DFT results

* CsFe2O4 in P-62c, no. 190: r2SCAN+U formation enthalpy -1.53 eV atom⁻¹
* CoMnFe4O8 in F-43m, no. 216: r2SCAN+U theoretical density 5.05 g/cm³, energy relative to competing phases 6 meV per atom; vs experiment: Mn0.5Co0.5Fe2O4 (alloy, spinel, Fd-3m): density 5.18 g/cm³ (powder, X-ray density, ball milled from metal oxides, minor impurity phase, X-ray diffraction)
* LaThO2N in P3m1, no. 156: r2SCAN theoretical density 8.52 g/cm³, energy relative to competing phases 31 meV per atom, atomization energy per atom 7.15 eV atom⁻¹
* Mn2NiAuSb2 in R3m, no. 160: r2SCAN net magnetization 1.50 μB/atom
* CaGeN2 in I-42d: r2SCAN+rVV10 V/N 13.0 Å³/atom
* CeRu5Al4 in C2/m, no. 12: r2SCAN theoretical density 8.63 g/cm³, energy relative to competing phases 38 meV per atom, atomization energy per atom 5.60 eV atom⁻¹, DOS at EF 0.46 per eV per atom
* Na2TcF6 in P42/mnm, no. 136: r2SCAN shear modulus G 16 GPa, Young's modulus 43 GPa
* HfTiN2Cl2 in P21/m, no. 11: r2SCAN+rVV10 V/N 18.0 Å³/atom
* UPdSi in Pnma, no. 62: PBE formation enthalpy -0.49 eV atom⁻¹
* LiMn4O8 in Cm: r2SCAN+U net magnetization 0.38 μB/atom
* Ti2Fe2Ru2SnSb in R-3m, no. 166, double counting: fixed, kelvin: 600: PBEsol+DMFT at 600 K with a fixed double counting, paramagnetic DMFT-calculated electronic gap of the paramagnet 0.0 eV, m*/m_band (DMFT) 2.2, DMFT Sommerfeld coefficient Cel/T per formula unit 61.4 mJ/(mol K²), largest screened local moment along one axis from paramagnetic DMFT 0.8 Bohr magnetons, largest single-axis instantaneous local moment from dynamical mean-field theory 1.81 Bohr magnetons
* CaPd2Sb in Fm-3m, no. 225: PBE net magnetization 0.00 μB/atom
* Na3SnF5 in P2/m, no. 10: r2SCAN V/N 16.2 Å³/atom
* SrCu2O4 in I41/a, no. 88: PBE V/N 12.4 Å³/atom
* LiAcZrO4 in P4/nmm, ion: Li, by: vacancy: the learned potential PET-MAD (on structures that it relaxed and DFT didn't) Li vacancy migration barrier from a machine-learned potential 0.22 eV
* Ba2CuReO6 in I4mm, no. 107: HSE06 electronic band gap at the HSE06 level 1.27 eV